DFT results

At the SevenNet-0 (machine-learned potential) level, In2GaAlO6 [R3] shows a lowest Γ-point phonon frequency excluding acoustic modes (imaginary reported as negative) of 128.8 cm⁻¹. At the DFT-LDA level, ordered AlAs0.5Sb0.5 [P-4m2, no. 115] shows a lowest Γ-point phonon frequency excluding acoustic modes (imaginary reported as negative) of 74.22 cm⁻¹.